Calculated properties

PBEsol run on Cu, Al_Cu defect (remark: this method missed its lab check) finished: relaxation volume = 2.7 Å³, slope of the formation energy with tensile biaxial strain in the (111) plane = -36 meV/%, slope of the formation energy with tensile strain under uniaxial stress along [100] = -5 meV/%
harmonic transition-state theory on rev-vdW-DF2 run on reaction SiClF3* → SiClF2* + F* on Ru/Si-terminated CsCl-type RuSi(110) (remark: this method missed its lab check on barriers; the saddle is mainly another motion than the bond's breaking) finished: log10 of the forward rate constant in s⁻¹ (200 °C) = 3.1, log10 of the forward rate constant in s⁻¹ (300 °C) = 4.6, log10 of the forward rate constant in s⁻¹ (400 °C) = 5.7, log10 of the backward rate constant in s⁻¹ (300 °C, per site at unit coverages) = 0.0, log10 of the reaction probability per collision from the gas (300 °C) = -9.1
r²SCAN run on amorphous In-Ga-Zn oxide (In:Ga:Zn = 1:1:4), Zn atom (bonded to 4 O; 2.23 Å from the defect) at interstitial H (charge -1; as a hydroxyl; nearest metals Zn at 2.2 Å, Zn at 2.7 Å, In at 2.7 Å, Zn at 2.7 Å and Zn at 2.8 Å) (remark: not checked against measurements; a learned potential made the glass; it may ionize in a larger cell; metals trap two of the electrons, and in HSE06 such forms are almost never as stable as charge +1; without the cell's charged background, about 0.2 eV higher per unit of positive charge; with the core hole its sign may differ) finished: initial-state Zn 1s binding-energy shift (relative to its element's mean in the defect-free film) = 0.21 eV, initial-state Zn 1s binding-energy shift (relative to the same atom without the defect) = 0.29 eV
r²SCAN run on Ru2Al3 in I4/mmm, Os2Al3-type structure, in tension along [001], other stresses relaxed (remark: this method missed its lab check) finished: ideal tensile strength (first peak of the true stress) = 17.6 GPa, ratio of the ideal strength to the Young's modulus = 0.071
r²SCAN run on defect complex of Sn_Ga and H near the interface of amorphous SiO2 on amorphous InGaZnO4, a-InGaZnO4 side of interface 1, d = 0.2 Å (remark: one site in one model; this method missed its lab check) finished: O-H bond length (charge state +2) = 1.007 Å, harmonic O-H stretch wavenumber (charge state +2) = 2881 cm-1, anharmonic O-H stretch wavenumber (charge state +2) = 2414 cm-1, harmonic O-D stretch wavenumber (charge state +2) = 2097 cm-1, anharmonic O-D stretch wavenumber (charge state +2) = 1857 cm-1
CCSD(T)//ωB97X-D3(BJ) run on gas-phase EI fragmentation pathway WSCl4 + e⁻ → WCl4 + S⁺ + 2e⁻ (remark: not checked against measurements; some of this molecule's thresholds have a large triples correction) finished: thermochemical threshold energy at 0 K = 14.35 eV
r2SCAN+rVV10 run on pristine Rh(111), surface Rh atom (bonded to 9 Rh, and to Mo of the adsorbate; 0.1 Å above the adsorbate-free surface's top heavy atom) beside the adsorbed product of the step MoF6 → MoF5* + F*, at a coverage of 1.01/nm² (remark: the product may have lower forms) finished: shortest bond length Rh-Rh = 2.67 Å, longest bond length Rh-Rh = 2.78 Å, bond length Rh-Mo (to the adsorbate) = 2.25 Å
HSE06-D3(BJ)//r2SCAN+rVV10 run on H-covered Ge(001)-2×1 with one Sn atom in place of the first atom's dimer partner, reaction H* + H* → H2(g) (recombinative desorption) at neighbouring atoms of two dimers in one row (Ge-H and Ge-H), surface supercell of 2.56 nm² (remark: r2SCAN+rVV10 missed its lab check on barriers) finished: activation barrier = 1.75 eV, reverse barrier (from the adsorbed products) = 0.24 eV